Calculated properties

compound & space group & theory & atomic volume [Å3/atom] \\
\hline
Mg4ZnCd3In4 intermetallic & P-43m & r²SCAN & 24.1 \\